Simulation summary

Formula, Space group, Case, Theory, Remark, Result
Hf₃Zr₃TiN₈, R3̄m, -, HSE06, doubtful, density of electronic states g(E) within roughly 0.4 eV on either side of the Fermi level 0.157 states/eV per atom
Ca₆PdAu₅, Cmmm, -, LDA, -, density of electronic states g(E) within roughly 0.4 eV on either side of the Fermi level 0.566 states/eV per atom
MoIr₃O₈, R3̄, "neutral vacancy on the O sublattice (next to 3 Ir), calculated in a cell of 24 atoms", revTPSS, -, density of electronic states g(E) within roughly 0.4 eV on either side of the Fermi level 0.343 states/eV per atom
FeCo₅, P6̄2m, -, vdW-DF-cx, -, density of electronic states g(E) within roughly 0.4 eV on either side of the Fermi level 1.284 states/eV per atom; spin polarisation of the electronic states near the Fermi level -39.39 %; largest single-site spin moment (m_max) 2.404 Bohr magnetons